elemental silicon, Cd at a substitutional site (CdSi), charge +1, spin 3/2, about Td symmetry, nucleus: Cd with 4 Si at 2.58 Å, part of the defect and with the most spin / PBEsol on HSE06 geometries / net spin on the atom (in its Voronoi cell) 0.270 electrons
4H-SiC in P63mc, F on C's site next to a vacancy of Si, 4H polytype, charge 0, spin 1/2, on the hexagonal site of C and the quasi-cubic site of Si, about C1 symmetry, nucleus: Si with 4 C at 1.83 to 1.90 Å, 1.83 Å from the atom with the most spin, the 2nd highest in isotropic coupling's size of 3 such / DD-PBE0 on HSE06 geometries / net spin on the atom (in its Voronoi cell) 0.004 electrons